CdTiTeO6 (#163) was studied in DFT-HSE06, where its calculated band gap equals 3.96 eV.